crystal & space group & case & method & remark & result \\
\hline
Hg2ZnO3 & Cmc21 & neutral Zn vacancy, 36-atom cell & r2SCAN & - & mean outward shift of the defect site's first shell of neighbours 0.371 Å; largest shift of a host atom 1.044 Å \\
YPdTl & P31m & neutral Y-on-Pd antisite (next to 3 Tl and 6 Y), 27-atom cell, from the pure elements & HSE06 & doubtful: it includes the strain energy of another functional's geometry & defect formation energy 3.48 eV \\
RbSnBi & P6₃mc, #186 & aluminum on the tin site, 1/8 substitution & mBEEF & doubtful: the moment doesn't fit the electron count, so bands are partly filled on this k-mesh & theoretical gap between filled and empty levels 0.000 eV \\
ordered Hf₀.₅Zr₀.₅SSe & Pm, #6 & free-standing 2D crystal, N = 2 layers & HISS & - & theoretical smallest direct gap 1.750 eV; hole mass (harmonic mean over directions) 0.241 m_e \\
Al2B5N7 & R3m & Zn substituting for B (site 2 of 5), 20% Zn & r2SCAN & - & lattice constant a 2.782 Å; lattice constant c 49.38 Å; mean distance from the doped site to its 4 nearest neighbours 1.933 Å; change in volume per atom 10.09 % \\
TlOCl & - & iodine on the chlorine site in a sheet, 1/8 substitution & PBEsol & - & theoretical widest gap near the Fermi level 1.158 eV; theoretical gap between filled and empty levels 1.158 eV \\
MgTi₂Ga₂ & P4/mbm, #127 & - & HSE06 & - & density of states within about 0.2 eV of the Fermi level 0.308 states/eV per atom \\
MgZn2Cd3SeSTe4 & Cm & - & HSE06 & doubtful: it includes the strain energy of another functional's geometry & energy of mixing from Mg3Cd3SeSTe4 and Zn3Cd3SeSTe4 in the Cm structure 5.954 meV/atom \\